Simulation summary

We ran HSE06+D3(BJ) on ordered TiS1.5Te0.5 (space group P3m1, No. 156) and found that its mean atomic volume is 19.5 Å³ per atom.
We ran r²SCAN on RbBrCl2 (space group P63/mmc, No. 194) and found that its average electronic part of the relative permittivity is 2.371, its directionally averaged long-wavelength refractive index is 1.540 and its optical anisotropy Δn (n_e − n_o) is 0.479.
When ScInGaN3 (space group P3m1) (at 3 GPa) is calculated with PET-MAD-S 1.6 (machine-learned potential), the mean atomic volume is 10.9 Å³ per atom.
We ran evGW0@r2SCAN on Ru2ZrSi (space group Fm-3m, No. 225) (-3% uniaxial strain along [001], other dimensions held) and found that its calculated direct gap E_g,dir is 0.847 eV.